First-principles data

SnScP₂ (101̄7) [R3̄m] by r²SCAN -> surface energy per unit area 0.54 J/m²
TaLuRa₂O₆ [P3̄m1] by PBE0 -> static dielectric constant κ 32.1
alpha-strontium metatantalate, temperature: 300 by r²SCAN -> c-axis lattice thermal conductivity at 300 K from the Boltzmann transport equation with r2SCAN 3.73 W/m-K
Zn5Ga12O2N14 [Pnnm] by r²SCAN -> bulk modulus B 166 GPa
CdMgAg₄Ge₂Te₈ [P4̄], temperature: 900, bands: hse06, carriers: holes, doping: 19 by phonons at Γ and the response to a field (r2SCAN) -> zero-frequency dielectric constant ε(0) given to AMSET 12.9, effective polar optical phonon energy 18 meV
BeTaB [P6₃/mmc] by r²SCAN -> lowest principal value of ρ_e-ph at 300 K from the r2SCAN functional 9.40 uOhm cm, resistivity anisotropy ρ_max/ρ_min (r2SCAN) 1.08, phonon-limited resistivity at 77 K from the Ziman formula (r2SCAN) 1.01 uOhm cm, temperature coefficient of resistivity (TCR) due to electron-phonon scattering at 300 K, calculated with r2SCAN 0.460 % per K, r2SCAN Drude scattering time τ at 300 K 58.1 fs, Drude plasma frequency calculated with r2SCAN 2.92 eV
YBaTlSi₃O₉ [P1̄] by r²SCAN -> formation energy from the elements -3.07 eV/atom
lanthanum scandium gallium garnet [Ia3̄d] by r²SCAN -> formation energy from the elements -3.22 eV/atom
GaIn₂BiO₅ (112̄0) [P6̄m2] by r²SCAN -> surface energy per unit area 1.07 J/m²
RhAlSr₂O₆ [P6₃/mmc] by r²SCAN -> shear modulus 57 GPa, tensile modulus 150 GPa
AlGaHgGeAs₄ [P4̄2₁m] by r²SCAN -> bulk modulus B 68 GPa
Ge₂Sb₂S₇ [Fdd2] by r²SCAN -> calculated density 2.56 g/cc, decomposition energy ΔE_d (compound minus competing phases) 20 meV atom⁻¹, E_coh 3.39 eV/atom
Ta₂Sc₅B₁₂ (001) [Immm] by r²SCAN -> vacuum work function 3.14 eV
Sn₄Au₃Cu₃Si₆P₁₂ [R3m] by HSE -> calculated smallest direct gap 0.42 eV, calculated density 5.62 g/cc, decomposition energy ΔE_d (compound minus competing phases) 42 meV atom⁻¹
GaHgAgSe₃ [C222₁] by r2SCAN+rVV10 -> net magnetic moment μ 0.00 μ_B/atom
ErRb₅Br₈ [C2/m] by the Bethe-Salpeter equation (on r2SCAN's bands) -> BSE binding energy of the lowest singlet exciton 1.376 eV, singlet–triplet energy gap ΔE_ST 190.4 meV, lowest bright exciton oscillator strength for optimally polarised light 1.0 per nm³, total oscillator strength f_tot of the first bright exciton 0.33 per nm³, E(first non-dark singlet) − E(S_1) 195 meV, splitting between the lowest singlet and the lowest bright exciton 310 meV
CdTi2O5 [Cmcm] by r²SCAN -> shear modulus 52 GPa, tensile modulus 142 GPa
WMoS4 [Pmma], carriers: holes by PBEsol, with the gap widened to HSE06's -> electronic part of the relative permittivity after widening the bandgap to that of HSE06 10.3, static permittivity ε_s (HSE06-corrected band gap) 10.4
Na2InIrS4 [R-3m] by r2SCANh -> calculated smallest direct gap 2.56 eV, calculated density 5.20 g/cc, decomposition energy ΔE_d (compound minus competing phases) 14 meV atom⁻¹
WCu₂O₄ [P1̄] by r²SCAN -> c-axis lattice thermal conductivity at 300 K from the Boltzmann transport equation with r2SCAN 1.22 W/m-K
CuLiPo [F4̄3m] by r²SCAN -> calculated density 7.44 g/cc, decomposition energy ΔE_d (compound minus competing phases) 77 meV atom⁻¹, E_coh 2.98 eV/atom
Zr2H3S2 [R3m] by linear response in LDA -> max. Stoner factor 0.62
IrRhLa₂B₂ [P2₁] by r²SCAN -> calculated density 8.59 g/cc, decomposition energy ΔE_d (compound minus competing phases) 33 meV atom⁻¹, E_coh 6.21 eV/atom, total DOS at the Fermi energy 0.25 per eV per atom
NbZr₄Mg₃N₈ [R3̄m] by r²SCAN -> bulk modulus B 219 GPa